First-principles data

* monoclinic Hf2Zr2Nb3N7 in C2/m, no. 12: r2SCAN formation energy -1.59 eV per atom